Compound, Case, Method, Remark, Result
amorphous Ga-Zn oxide (Ga:Zn = 1:2), "O atom (neighbours Ga at 1.83 Å (which has 5 O), Zn at 1.86 Å (4 O), Zn at 2.01 Å (4 O); 2.68 Å from the defect) at an O vacancy holding one H (charge -1; as H on metal; the missing O was bonded to 4 Zn; nearest metals Zn at 1.7 Å, Zn at 2.0 Å, Zn at 2.3 Å, Zn at 2.7 Å and Zn at 3.3 Å)", HSE06 on r²SCAN geometries, "such values missed their lab check; a learned potential made the glass; it may ionize in a larger cell; metals trap two of the electrons, and in HSE06 such forms are almost never as stable as charge +1; includes a lasting rearrangement of the glass", NQCC C_Q for ¹⁷O -2.94 MHz; ηQ 0.85
amorphous Ga-Zn-O with Ga:Zn = 1:5, "O atom (bonded to 1 Ga and 3 Zn at 1.83 to 2.20 Å), defect-free, quenched sample 3", LAK on r²SCAN geometries, such values missed their lab check; a learned potential made the glass, NQCC C_Q for ¹⁷O 4.84 MHz
amorphous In-Ga-O with In:Ga = 1:2, "O atom (bonded to 1 In and 3 Ga; 2.71 Å from the defect) at an O vacancy holding two H (charge 0; as two H on metals; the missing O was bonded to 2 Ga; nearest metals Ga at 1.7 Å, Ga at 1.9 Å, Ga at 2.6 Å, In at 3.4 Å and In at 3.5 Å)", HSE06 on r²SCAN geometries, such values missed their lab check; a learned potential made the glass; includes a lasting rearrangement of the glass, NQCC C_Q for ¹⁷O 2.35 MHz
a-In–Ga–Zn–O with cation ratio In:Ga:Zn = 3:2:1, "O atom (bonded to 2 In and 1 Ga; 2.79 Å from the defect) at an O vacancy holding one H (charge -1; as H on metal; the missing O was bonded to 2 In and 1 Ga; nearest metals Ga at 1.9 Å, In at 2.3 Å, In at 2.3 Å, In at 3.3 Å and In at 3.5 Å)", r²SCAN, "such values missed their lab check; a learned potential made the glass; it may ionize in a larger cell; metals trap two of the electrons, and in HSE06 such forms are almost never as stable as charge +1", NQCC C_Q for ¹⁷O 4.69 MHz; ηQ 0.21
InGaZnO4 with an amorphous structure, "O atom (bonded to 2 In, 1 Ga and 1 Zn; 2.99 Å from the defect) at an O vacancy with one H 4.0 Å away (charge -1; as H on metal; the missing O was bonded to 1 In, 1 Ga and 1 Zn; the metals nearest to the vacant site are Ga at 1.4 Å, In at 1.7 Å, Zn at 2.2 Å, Zn at 3.3 Å and In at 3.5 Å)", LAK on r²SCAN geometries, "such values missed their lab check; a learned potential made the glass; metals trap two of the electrons, and in HSE06 such forms are almost never as stable as charge +1", NQCC C_Q for ¹⁷O -1.25 MHz
amorphous Ga-Zn oxide (Ga:Zn = 2:1), "O atom (bonded to 2 Ga and 1 Zn at 1.85 to 1.94 Å), defect-free, quenched sample 4", r²SCAN with semicore states, such values missed their lab check; a learned potential made the glass, NQCC C_Q for ¹⁷O 5.67 MHz
Ga2O3 with an amorphous structure, "O atom (bonded to 3 Ga; 3.30 Å from the defect) at an O vacancy (charge 0; the missing O was bonded to 4 Ga; nearest metals Ga at 1.2 Å, Ga at 1.7 Å, Ga at 2.2 Å, Ga at 2.5 Å and Ga at 3.5 Å)", HSE06 on r²SCAN geometries, such values missed their lab check; a learned potential made the glass, NQCC C_Q for ¹⁷O 5.65 MHz
a-In–Ga–Zn–O with cation ratio In:Ga:Zn = 1:4:1, "O atom (bonded to 2 In, 1 Ga and 1 Zn; 3.37 Å from the defect) at an O vacancy holding one H (charge -1; as H on metal; the missing O was bonded to 2 Ga and 1 Zn; nearest metals Ga at 1.5 Å, Ga at 1.5 Å, Zn at 2.1 Å, Zn at 3.5 Å and Zn at 3.6 Å)", LAK on r²SCAN geometries, "such values missed their lab check; a learned potential made the glass; metals trap two of the electrons, and in HSE06 such forms are almost never as stable as charge +1", NQCC C_Q for ¹⁷O 2.95 MHz
amorphous In-Zn oxide (In:Zn = 1:5), "O atom (bonded to 1 In and 4 Zn at 2.01 to 2.31 Å), defect-free, quenched sample 5", r²SCAN with semicore states, such values missed their lab check; a learned potential made the glass, NQCC C_Q for ¹⁷O 2.41 MHz
a-In–Ga–Zn–O with cation ratio In:Ga:Zn = 1:2:1, "O atom (bonded to 1 Ga and 3 Zn; 3.76 Å from the defect) at interstitial H (charge -1; as H on metal; nearest metals Ga at 1.6 Å, Zn at 2.1 Å, In at 2.8 Å, Zn at 3.0 Å and Zn at 3.2 Å)", HSE06 on r²SCAN geometries, such values missed their lab check; a learned potential made the glass; usually not the lowest form at this charge, NQCC C_Q for ¹⁷O 2.25 MHz
amorphous In-Ga oxide (In:Ga = 2:1), "O atom (bonded to 3 In and 1 Ga; 3.23 Å from the defect) at an O vacancy holding one H (charge +1; as H on metal; the missing O was bonded to 2 In and 2 Ga; nearest metals Ga at 1.8 Å, In at 2.2 Å, Ga at 2.3 Å, In at 2.4 Å and Ga at 3.4 Å)", LAK on r²SCAN geometries, such values missed their lab check; a learned potential made the glass; the structure isn't a minimum in HSE06, NQCC C_Q for ¹⁷O -2.77 MHz
a-In–Ga–Zn–O with cation ratio In:Ga:Zn = 4:1:1, "O atom (bonded to 1 In and 2 Ga; to 2 In and 2 Ga without the defect; 3.42 Å from the defect) at interstitial H (charge -1; as a hydroxyl; nearest metals Zn at 2.4 Å, In at 2.6 Å, In at 2.7 Å, In at 3.0 Å and In at 3.3 Å)", HSE06 on r²SCAN geometries, "such values missed their lab check; a learned potential made the glass; metals trap two of the electrons, and in HSE06 such forms are almost never as stable as charge +1; includes a lasting rearrangement of the glass", NQCC C_Q for ¹⁷O 3.73 MHz
amorphous In-Zn-O with In:Zn = 1:1, "O atom (bonded to 1 In and 2 Zn at 1.87 to 2.03 Å), defect-free, quenched sample 5", r²SCAN with semicore states, such values missed their lab check; a learned potential made the glass, NQCC C_Q for ¹⁷O 4.51 MHz
a-In–Ga–Zn–O with cation ratio In:Ga:Zn = 3:1:1, "O atom (bonded to 2 In and 1 Ga; 2.77 Å from the defect) at an O vacancy holding two H (charge 0; as two H on metals; the missing O was bonded to 2 In and 1 Ga; nearest metals In at 1.8 Å, Ga at 2.0 Å, In at 2.9 Å, Zn at 3.1 Å and In at 3.3 Å)", HSE06 on r²SCAN geometries, such values missed their lab check; a learned potential made the glass; includes a lasting rearrangement of the glass, NQCC C_Q for ¹⁷O 6.24 MHz
a-In–Ga–Zn–O with cation ratio In:Ga:Zn = 1:3:6, "O atom (bonded to 1 In, 1 Ga and 1 Zn; 2.91 Å from the defect) at an O vacancy holding two H (charge +2; as one H on metal and a hydroxyl; the missing O was bonded to 2 Ga and 1 Zn; nearest metals Ga at 1.8 Å, Ga at 1.9 Å, Zn at 2.6 Å, Zn at 3.2 Å and Ga at 3.4 Å)", r²SCAN, such values missed their lab check; a learned potential made the glass, NQCC C_Q for ¹⁷O 4.98 MHz; ηQ 0.35
amorphous Ga-Zn oxide (Ga:Zn = 5:1), "O atom (bonded to 2 Ga and 1 Zn; 3.74 Å from the defect) at interstitial H (charge -1; as H on metal; nearest metals Zn at 1.7 Å, Ga at 1.7 Å, Ga at 2.6 Å, Ga at 2.6 Å and Ga at 3.3 Å)", HSE06 on r²SCAN geometries, such values missed their lab check; a learned potential made the glass; usually not the lowest form at this charge, NQCC C_Q for ¹⁷O 5.69 MHz
amorphous In-Ga-Zn oxide (In:Ga:Zn = 1:1:4), "O atom (bonded to 2 In and 2 Zn; 3.97 Å from the defect) at interstitial H (charge -1; as a hydroxyl; nearest metals Zn at 2.5 Å, Zn at 2.7 Å, Zn at 2.8 Å, Zn at 2.8 Å and Ga at 3.0 Å)", HSE06 on r²SCAN geometries, "such values missed their lab check; a learned potential made the glass; metals trap two of the electrons, and in HSE06 such forms are almost never as stable as charge +1; the sign means little, as η is near 1", NQCC C_Q for ¹⁷O 3.64 MHz
amorphous In-Ga-O with In:Ga = 1:1, "O atom (bonded to 1 In and 2 Ga; 3.96 Å from the defect) at an O vacancy (charge +2; the missing O was bonded to 3 In; nearest metals In at 2.7 Å, In at 2.7 Å, Ga at 2.8 Å, In at 2.9 Å and In at 3.2 Å)", LAK on r²SCAN geometries, such values missed their lab check; a learned potential made the glass, NQCC C_Q for ¹⁷O 5.52 MHz
amorphous In-Zn-O with In:Zn = 5:1, "O atom (bonded to 4 In; 3.34 Å from the defect) at interstitial H (charge -1; as a hydroxyl; nearest metals Zn at 2.5 Å, In at 2.7 Å, In at 2.9 Å, In at 2.9 Å and In at 3.1 Å)", LAK on r²SCAN geometries, "such values missed their lab check; a learned potential made the glass; it may ionize in a larger cell; metals trap two of the electrons, and in HSE06 such forms are almost never as stable as charge +1; includes a lasting rearrangement of the glass", NQCC C_Q for ¹⁷O 1.61 MHz
a-In–Ga–Zn–O with cation ratio In:Ga:Zn = 2:3:1, "O atom (bonded to 2 In and 2 Zn at 2.00 to 2.21 Å), defect-free, quenched sample 5", r²SCAN with semicore states, such values missed their lab check; a learned potential made the glass, NQCC C_Q for ¹⁷O 2.05 MHz
amorphous In2O3, "O atom (bonded to 4 In; 3.68 Å from the defect) at interstitial H (charge +1; as a hydroxyl; nearest metals In at 2.4 Å, In at 2.6 Å, In at 2.7 Å, In at 2.9 Å and In at 3.0 Å)", r²SCAN, such values missed their lab check; a learned potential made the glass, NQCC C_Q for ¹⁷O -3.40 MHz; ηQ 0.77
amorphous Ga-Zn-O with Ga:Zn = 1:1, "O atom (bonded to 2 Ga and 1 Zn; 3.28 Å from the defect) (the lower in coupling of 2 such) at an O vacancy (charge +2; the missing O was bonded to 2 Ga and 1 Zn; nearest metals Ga at 2.0 Å, Ga at 2.4 Å, Zn at 2.7 Å, Ga at 3.5 Å and Ga at 3.7 Å)", LAK on r²SCAN geometries, such values missed their lab check; a learned potential made the glass, NQCC C_Q for ¹⁷O 4.07 MHz
a-In–Ga–Zn–O with cation ratio In:Ga:Zn = 10:1:1, "O atom (bonded to 3 In and 1 Ga; 2.75 Å from the defect) at interstitial H (charge -1; as a hydroxyl; nearest metals Ga at 2.5 Å, In at 2.7 Å, In at 2.9 Å, In at 2.9 Å and In at 2.9 Å)", r²SCAN, "such values missed their lab check; a learned potential made the glass; metals trap two of the electrons, and in HSE06 such forms are almost never as stable as charge +1; the sign means little, as η is near 1", NQCC C_Q for ¹⁷O -2.43 MHz; ηQ 0.96
a-In–Ga–Zn–O with cation ratio In:Ga:Zn = 1:3:2, "O atom (bonded to 2 Ga and 1 Zn at 1.85 to 1.94 Å), defect-free, quenched sample 8", LAK on r²SCAN geometries, such values missed their lab check; a learned potential made the glass, NQCC C_Q for ¹⁷O 2.63 MHz
a-In–Ga–Zn–O with cation ratio In:Ga:Zn = 5:1:6, "O atom (bonded to 2 In and 2 Zn; to 2 In and 1 Zn without the defect; 2.60 Å from the defect) at interstitial H (charge +1; as a hydroxyl; nearest metals Zn at 2.2 Å, In at 2.5 Å, Zn at 2.5 Å, In at 2.5 Å and In at 2.6 Å)", r²SCAN, such values missed their lab check; a learned potential made the glass, NQCC C_Q for ¹⁷O -2.39 MHz; ηQ 0.32
amorphous In-Ga-O with In:Ga = 1:5, "O atom (bonded to 3 Ga; 3.66 Å from the defect) at interstitial H (charge -1; as H on metal; nearest metals Ga at 1.6 Å, In at 2.1 Å, Ga at 3.0 Å, Ga at 3.0 Å and Ga at 3.3 Å)", HSE06 on r²SCAN geometries, "such values missed their lab check; a learned potential made the glass; usually not the lowest form at this charge; the sign means little, as η is near 1", NQCC C_Q for ¹⁷O 2.72 MHz
amorphous In-Zn oxide (In:Zn = 2:1), "O atom (bonded to 2 In and 1 Zn; 2.85 Å from the defect) at interstitial H (charge -1; as H on metal; nearest metals Zn at 1.7 Å, In at 1.9 Å, Zn at 2.8 Å, Zn at 3.0 Å and Zn at 3.4 Å)", r²SCAN, such values missed their lab check; a learned potential made the glass; usually not the lowest form at this charge; includes a lasting rearrangement of the glass, NQCC C_Q for ¹⁷O 5.01 MHz; ηQ 0.39
amorphous In-Ga-Zn oxide (In:Ga:Zn = 2:1:3), "O atom (bonded to 1 In, 1 Ga and 2 Zn; 3.80 Å from the defect) at interstitial H (charge +1; as a hydroxyl; nearest metals Zn at 2.3 Å, Ga at 2.5 Å, Ga at 2.6 Å, In at 2.6 Å and In at 2.9 Å)", LAK on r²SCAN geometries, such values missed their lab check; a learned potential made the glass, NQCC C_Q for ¹⁷O 2.27 MHz
amorphous In-Zn-O with In:Zn = 1:2, "O atom (bonded to 1 In and 3 Zn; 2.96 Å from the defect) at an O vacancy (charge 0; the missing O was bonded to 2 In and 2 Zn; nearest metals In at 1.8 Å, Zn at 1.8 Å, Zn at 2.5 Å, In at 2.7 Å and Zn at 3.1 Å)", r²SCAN, such values missed their lab check; a learned potential made the glass, NQCC C_Q for ¹⁷O -3.54 MHz; ηQ 0.43
a-In–Ga–Zn–O with cation ratio In:Ga:Zn = 5:1:3, "O atom (bonded to 2 In and 1 Ga; to 3 In and 1 Ga without the defect; 2.86 Å from the defect) at interstitial H (charge -1; as a hydroxyl; nearest metals Zn at 2.3 Å, In at 2.6 Å, Ga at 2.8 Å, In at 2.9 Å and Zn at 3.0 Å)", LAK on r²SCAN geometries, "such values missed their lab check; a learned potential made the glass; it may ionize in a larger cell; metals trap two of the electrons, and in HSE06 such forms are almost never as stable as charge +1", NQCC C_Q for ¹⁷O -2.34 MHz